According to PBEsol, Sc3NiAl4 [Im-3m] has a mass density of 3.625 g cm⁻³, a mean nearest-neighbour distance of 2.820 Å, a unit-cell edge length a of 6.513 Å, a mean separation ⟨d⟩ between scandium and its 8 closest neighbors of 2.820 Å and a mean separation ⟨d⟩ between nickel and its 8 closest neighbors of 2.820 Å. According to r2SCAN, TaVCrRu [P4mm] has a mass density of 11.44 g cm⁻³, a mean nearest-neighbour distance of 2.590 Å, a unit-cell edge length a of 3.028 Å, a unit-cell edge length c of 6.093 Å and a ⟨d⟩ from the V site to its 14 NNs of 2.779 Å. At the HSE06 level, KLaIn2I5Cl [P1] shows a mass density of 3.736 g cm⁻³, a mean nearest-neighbour distance of 3.140 Å, a unit-cell edge length a of 8.521 Å, a unit-cell edge length b of 8.843 Å, a unit-cell edge length c of 8.581 Å and a mean first-shell distance ⟨R⟩ for the La site of 2.738 Å. According to r2SCAN, ZnCd2O3 [Cc] has a mass density of 6.412 g cm⁻³, a mean nearest-neighbour distance of 2.043 Å, a unit-cell edge length a of 5.964 Å, a unit-cell edge length b of 10.46 Å, a unit-cell edge length c of 5.914 Å and a β (conventional cell) of 108.3 °. According to r2SCAN, SrPbSeO6 [P312] has a mass density of 6.050 g cm⁻³, a mean nearest-neighbour distance of 1.935 Å, a unit-cell edge length a of 5.306 Å, a unit-cell edge length c of 5.289 Å and a ⟨d⟩ from the Se site to its 6 NNs of 1.815 Å. At the r2SCAN level, NaLiH2Se2 [P1] shows a mass density of 2.499 g cm⁻³, a mean nearest-neighbour distance of 1.901 Å, a mean separation ⟨d⟩ between lithium and its 12 closest neighbors of 3.180 Å and a mean separation ⟨d⟩ between sodium and its 12 closest neighbors of 3.226 Å. According to r2SCAN, Ta4CoSi [I422] has a mass density of 14.30 g cm⁻³, a mean nearest-neighbour distance of 2.578 Å, a mean separation ⟨d⟩ between silicon and its 10 closest neighbors of 2.597 Å and a mean separation ⟨d⟩ between cobalt and its 10 closest neighbors of 2.597 Å. At the PBEsol level, NaInRuH6 [P312] shows a mass density of 4.020 g cm⁻³, a mean nearest-neighbour distance of 1.792 Å, a unit-cell edge length a of 4.676 Å, a unit-cell edge length c of 5.343 Å and a ⟨d⟩ from the Na site to its 6 NNs of 2.236 Å. According to r2SCAN, Zr2CN [P3m1] has a mass density of 6.876 g cm⁻³, a mean nearest-neighbour distance of 2.305 Å, a unit-cell edge length a of 3.291 Å, a unit-cell edge length c of 16.11 Å and a ⟨d⟩ from the Zr site to its 6 NNs of 2.326 Å. At the r2SCAN+D3(BJ) level, Hg6Se5S [C2] shows a mass density of 8.666 g cm⁻³, a mean nearest-neighbour distance of 2.483 Å, a unit-cell edge length a of 20.84 Å, a unit-cell edge length b of 4.310 Å, a unit-cell edge length c of 7.425 Å and a β (conventional cell) of 110.5 °. According to r2SCAN, AgGaTe2 [I-42d] has a mass density of 5.862 g cm⁻³, a mean nearest-neighbour distance of 2.678 Å, a unit-cell edge length a of 6.356 Å, a unit-cell edge length c of 12.14 Å and a ⟨d⟩ from the Te site to its 4 NNs of 2.713 Å. Experimentally, it has a density of 6.05 g/cm³ (chalcopyrite, X-ray) and a = 6.301, c = 11.96 Å (chalcopyrite, 298 K). At the r2SCAN level, ordered CoSi0.5Ge1.5 [Pn-3m] shows a mass density of 7.170 g cm⁻³, a mean nearest-neighbour distance of 2.392 Å, a unit-cell edge length a of 5.524 Å, a mean separation ⟨d⟩ between silicon and its 4 closest neighbors of 2.392 Å and a mean separation ⟨d⟩ between germanium and its 4 closest neighbors of 2.392 Å. According to r2SCAN, CsLiZnF6 [P312] has a mass density of 3.580 g cm⁻³, a mean nearest-neighbour distance of 2.012 Å, a unit-cell edge length a of 5.173 Å and a ⟨d⟩ from the Zn site to its 6 NNs of 1.888 Å. According to PBEsol, GdCo2IrPt2 [Imma] has a mass density of 15.04 g cm⁻³, a mean nearest-neighbour distance of 2.597 Å, a unit-cell edge length a of 8.544 Å, a unit-cell edge length b of 8.681 Å, a unit-cell edge length c of 5.106 Å and a mean separation ⟨d⟩ between iridium and its 8 closest neighbors of 2.567 Å. According to r2SCAN, SrCaNBr [P-3m1] has a mass density of 4.109 g cm⁻³, a mean nearest-neighbour distance of 2.683 Å, a unit-cell edge length a of 3.809 Å, a unit-cell edge length c of 14.25 Å and a ⟨d⟩ from the Br site to its 6 NNs of 3.174 Å. According to r2SCAN, CaSO2 [Aea2] has a mass density of 3.043 g cm⁻³, a mean nearest-neighbour distance of 1.817 Å, a unit-cell edge length a of 5.720 Å, a unit-cell edge length b of 6.430 Å, a unit-cell edge length c of 6.179 Å and an average O nearest-neighbor distance of 1.603 Å. At the HSE06 level, Cu2Al2SeS3 [C2] shows a mass density of 3.804 g cm⁻³, a mean nearest-neighbour distance of 2.296 Å, a unit-cell edge length a of 11.88 Å, a unit-cell edge length b of 5.406 Å, a unit-cell edge length c of 5.421 Å and a β (conventional cell) of 116.7 °. According to PBEsol, Ba2Cd2As2O [I4/mmm] has a mass density of 6.313 g cm⁻³, a mean nearest-neighbour distance of 2.597 Å, a unit-cell edge length a of 4.629 Å, a unit-cell edge length c of 16.33 Å and a ⟨d⟩ from the Cd site to its 2 NNs of 2.315 Å. According to PBEsol, beta-ErH2 [Fm-3m] (+1% biaxial strain in the (110) plane) has a mass density of 8.122 g cm⁻³, a mean nearest-neighbour distance of 2.236 Å, a minimum distance from H to its nearest neighbors of 2.236 Å, a longest center-to-vertex distance in the H coordination polyhedron of 2.245 Å and a lattice strain perpendicular to the (110) planes of -0.433 %. Measurements on unstrained ErH2 (fluorite, Fm-3m) find a density of 8.36 g/cm³. According to PBEsol, Ca2Zn2GeSn [P-6m2] has a mass density of 5.004 g cm⁻³, a mean nearest-neighbour distance of 2.767 Å, a unit-cell edge length a of 4.431 Å, a unit-cell edge length c of 7.851 Å and a ⟨d⟩ from the Ca site to its 12 NNs of 3.225 Å. At the PBEsol level, RbKTl2Cu4Te4 [C2/m] shows a mass density of 6.490 g cm⁻³, a mean nearest-neighbour distance of 2.845 Å, a unit-cell edge length a of 21.34 Å, a unit-cell edge length b of 4.385 Å, a unit-cell edge length c of 7.586 Å and a β (conventional cell) of 110.7 °. At the PBEsol level, Si3CO8 [C2] shows a mass density of 2.641 g cm⁻³, a mean nearest-neighbour distance of 1.524 Å, a unit-cell edge length a of 6.578 Å, a unit-cell edge length b of 6.567 Å, a unit-cell edge length c of 6.529 Å and a β (conventional cell) of 90.35 °. According to PBEsol, W2FeB2 [Immm] has a mass density of 14.59 g cm⁻³, a mean nearest-neighbour distance of 2.096 Å, a unit-cell edge length a of 3.145 Å, a unit-cell edge length b of 4.551 Å, a unit-cell edge length c of 7.080 Å and a ⟨d⟩ from the Fe site to its 4 NNs of 2.064 Å. At the r2SCAN level, ZrInZn2 [P4/mmm] shows a mass density of 7.723 g cm⁻³, a mean nearest-neighbour distance of 2.937 Å, a unit-cell edge length a of 4.199 Å, a unit-cell edge length c of 4.107 Å and a ⟨d⟩ from the Zn site to its 12 NNs of 2.948 Å. At the r2SCAN level, LaAgIn3 [I4mm] shows a mass density of 7.668 g cm⁻³, a mean nearest-neighbour distance of 2.859 Å, a unit-cell edge length a of 4.587 Å, a unit-cell edge length c of 12.17 Å and a ⟨d⟩ from the Ag site to its 5 NNs of 2.749 Å. At the r2SCAN level, AgAuIn2 [P-3m1] shows a mass density of 9.813 g cm⁻³, a mean nearest-neighbour distance of 2.832 Å, a unit-cell edge length a of 4.294 Å, a unit-cell edge length c of 5.664 Å and a ⟨d⟩ from the Ag site to its 8 NNs of 2.867 Å. According to HSE06, BaSrIn4O8 [P-31m] has a mass density of 5.474 g cm⁻³, a mean nearest-neighbour distance of 2.141 Å, a unit-cell edge length a of 5.837 Å, a unit-cell edge length c of 8.351 Å and a ⟨d⟩ from the In site to its 4 NNs of 2.039 Å. At the HSE06 level, Zn6Ta3VO16 [Cm] shows a mass density of 6.590 g cm⁻³, a mean nearest-neighbour distance of 1.866 Å, a unit-cell edge length a of 11.96 Å, a unit-cell edge length b of 6.193 Å, a unit-cell edge length c of 8.451 Å and a β (conventional cell) of 90.51 °. According to r2SCAN, BaIrO2 [Cmcm] has a mass density of 8.704 g cm⁻³, a mean nearest-neighbour distance of 2.205 Å, a unit-cell edge length a of 5.687 Å, a unit-cell edge length b of 9.410 Å, a unit-cell edge length c of 5.156 Å and a ⟨d⟩ from the Ir site to its 4 NNs of 2.029 Å. According to r2SCAN, BaLa2Ag3 [P4/mmm] has a mass density of 6.892 g cm⁻³, a mean nearest-neighbour distance of 3.299 Å, a unit-cell edge length a of 3.895 Å, a unit-cell edge length c of 11.73 Å and a ⟨d⟩ from the La site to its 14 NNs of 3.540 Å. According to r2SCAN, Ca2AuP [R3m] has a mass density of 4.724 g cm⁻³, a mean nearest-neighbour distance of 2.917 Å, a unit-cell edge length a of 4.217 Å, a unit-cell edge length c of 21.10 Å and a ⟨d⟩ from the Ca site to its 6 NNs of 3.014 Å. At the r2SCAN level, Al2B2PAs3 [Cm] shows a mass density of 3.927 g cm⁻³, a mean nearest-neighbour distance of 2.164 Å, a unit-cell edge length a of 13.37 Å, a unit-cell edge length b of 3.633 Å, a unit-cell edge length c of 6.429 Å and a β (conventional cell) of 116.1 °.